ZrTiV3Pt [R3m] | rMS-RPBEl | mean density of states in a window of roughly ±0.2 eV centred on EF 0.842 states/eV per atom
Na2SiSe3 [No. 14], lattice fixed to that of Ag2SiSe3 | PBEsol | calculated lowest direct bandgap 2.224 eV
Mo3TaSe4Te4 [No. 6] | HSE06 (remark: doubtful: it includes the strain energy of another functional's geometry) | E_form -0.6 eV per atom
Sn2SSe3 [No. 25] | LDA | mean density of states in a window of roughly ±0.4 eV centred on EF 0.221 states/eV per atom